DFT results

BaIn6Al2 (space group P4/mmm); DFT-PBEsol (remark: doubtful); density of states N(E) averaged over approximately E<sub>F</sub> ± 0.2 eV: 0.577 states/eV per atom
Zn-Ta-Ni compound ZnTaNi<sub>2</sub> (space group P4/mmm); AM05; density of states N(E) averaged over approximately E<sub>F</sub> ± 0.2 eV: 0.592 states/eV per atom; mean Fermi velocity ⟨v<sub>F</sub>⟩: 4.294 10⁵ m/s
Mg-Sc-Al compound MgScAl<sub>6</sub> (space group P4/mmm), +0.5% (001) biaxial strain; DFT (r2SCAN); density of states N(E) averaged over approximately E<sub>F</sub> ± 0.2 eV: 0.372 states/eV per atom; E<sub>strain</sub>: 0.579 meV/atom; mean in-plane stress σ<sub>∥</sub> (positive = tensile): 0.943 GPa
gold vanadium sulfide AuVS<sub>2</sub> (space group R-3m); DFT (r2SCAN); density of states N(E) averaged over approximately E<sub>F</sub> ± 0.2 eV: 0.487 states/eV per atom; mean Fermi velocity ⟨v<sub>F</sub>⟩: 3.437 10⁵ m/s